Calculated properties

Compound  Space group  Functional  Remark  Result
SrFI/TiNBr bilayer  -  r²SCAN+rVV10 with HSE06 band edges  -  electron barrier from the lower sheet into the upper 3.58 eV
Ho on GaAs(001)  -  r²SCAN  -  interface energy -3.41 J/m²
rhombohedral LaCuO2(11-20)/rhombohedral LiNbO3(11-20)  -  r²SCAN+rVV10  -  work of separation 1.02 J/m²; shortest distance across 1.98 Å; interface dipole -1.94 eV
β-Al0.25Ga1.75O3/β-Al0.5In0.25Ga1.25O3 on β-Al0.25Ga1.75O3(−201)  -  a dielectric-dependent hybrid + SOC  this method failed a lab check: barrier for holes  hole barrier from the first layer into the second -0.159 eV
rhombohedral Bi2Se3(0001)/monoclinic Sc2Si2O7(010)  -  r²SCAN+rVV10  -  work of separation 0.379 J/m²; shortest distance across 2.90 Å; interface dipole -0.0908 eV
cubic GaAs(110)/hexagonal InN(11-20)  -  r²SCAN+rVV10  -  work of separation 1.12 J/m²; shortest distance across 1.90 Å; interface dipole -0.0202 eV
orthorhombic V6Si5(110)/cubic TiC(100)  -  r²SCAN+rVV10  -  work of separation 2.89 J/m²; shortest distance across 1.95 Å; contact potential 0.322 eV
orthorhombic ScGe2(021)/delafossite PtCoO2(0001)  -  r²SCAN+rVV10  -  work of separation 5.07 J/m²; shortest distance across 2.29 Å; contact potential -0.537 eV
tetragonal Ba4Sb2O(101) deposited on tetragonal CuInS2(103)  -  r²SCAN+rVV10 with HSE06 band edges  -  valence offset (film less substrate) 0.864 eV; conduction offset (film less substrate) 0.632 eV
MnCo3Ge2  P-3m1  r²SCAN  -  largest atomic moment 3.29 μB; magnetisation 1.01 T; size of the spin polarisation at Fermi level 57 %; lead of parallel spins over the best other order 58 meV per magnetic atom
ε-GaSe(0001) deposited on palmierite-type Ba3V2O8(0001)  -  r²SCAN+rVV10 with HSE06 band edges  -  valence offset (film less substrate) 0.327 eV; conduction offset (film less substrate) -3.23 eV
D03 LaMg3(111)/hexagonal Ru(10-11), coincidence cell 4  -  r²SCAN+rVV10  -  work of separation 3.41 J/m²; shortest distance across 2.50 Å; contact potential -1.66 eV
interface between Cu(111) and polar orthorhombic hafnia-type ZrO2(100)  -  r²SCAN+rVV10  -  spacing 1.68 Å
cubic Cu3NbSe4(100) deposited on tetragonal Cu2CdGeSe4(001)  -  r²SCAN+rVV10 with HSE06 band edges  -  valence offset (film less substrate) -0.427 eV; conduction offset (film less substrate) 0.894 eV
Hf3Ta on amorphous SiO2  -  r²SCAN with HSE06 band edges  a learned potential made the glass; doubtful  hole barrier 5.53 eV
ZnLa2O4  Pnma  r²SCAN  -  volume 17.2 Å³/atom